{"formula": "CsPO3", "sg": "Pnma", "case": "holes", "xc": "r2SCAN with spin–orbit coupling", "remark": "The holes are so heavy that they may hop rather than move in bands, which the calculation assumes", "Seebeck coefficient S at T = 600 K and doping concentration 1e+18 cm⁻³ [μV K⁻¹]": 818, "Seebeck coefficient S at T = 600 K and doping concentration 1e+19 cm⁻³ [μV K⁻¹]": 619, "Seebeck coefficient S at T = 600 K and doping concentration 1e+20 cm⁻³ [μV K⁻¹]": 421, "Seebeck coefficient S at T = 600 K and doping concentration 1e+21 cm⁻³ [μV K⁻¹]": 224}
{"formula": "Li2VO2(PO4)", "sg": "Pna21", "case": "holes", "xc": "HSE06 with spin–orbit coupling", "remark": "The holes are so heavy that they may hop rather than move in bands, which the calculation assumes", "Seebeck coefficient S at T = 600 K and doping concentration 1e+18 cm⁻³ [μV K⁻¹]": 811, "Seebeck coefficient S at T = 600 K and doping concentration 1e+19 cm⁻³ [μV K⁻¹]": 612, "Seebeck coefficient S at T = 600 K and doping concentration 1e+20 cm⁻³ [μV K⁻¹]": 414, "Seebeck coefficient S at T = 600 K and doping concentration 1e+21 cm⁻³ [μV K⁻¹]": 216}